{"compound": "polar orthorhombic (Pca21) Hf₀.₅Zr₀.₅O₂", "system": "film constrained in plane to the (101) net of the polar phase, biaxially strained by +3%, own lowest-energy orientation, alloy modeled by one Hf₁₆Zr₁₆O₆₄ SQS", "method": "DFT-LDA", "remark": "not checked against measurements", "energy relative to the polar o-phase (Pca2_1) film [meV per formula unit]": 0.0}